Simulation summary

1. MoSi2C3 in I-4m2: HSE calculated bandgap 0.00 eV